r2SCAN meta-GGA predicts that Rh2CuAl in P4/mmm, No. 123 has a resistivity from phonons at 300 K (in the basal plane) of 14.95 μΩ cm, a resistivity from phonons at 300 K (along c) of 12.28 μΩ cm, an electron-phonon coupling constant λ of 0.268 and an electrons' mean free path at 300 K of 7.332 nm.
r2SCAN meta-GGA predicts that SrHg2Ge2 in I4/mmm, No. 139 (cell parameters taken from SrHg2In2) (remark: without LO-TO splitting) has a top optical phonon of 108 cm-1.
WC gives Sc2RuNi in P4/mmm, No. 123 (P = 20 GPa) a calculated band gap of 0.00 eV.
TM predicts that CsNaSn2O3 in C2 has a mean electron mass of 0.71 m_e.